Simulation summary

crystal  symmetry  method  remark  result
Ba4ZnCuO6  No. 12  PET-OMat-S (machine-learned potential)  without LO-TO splitting  highest zone-center phonon 485 cm⁻¹
Ga2AlInP4  Cm  DFT-r2SCAN  doubtful  static dielectric constant 12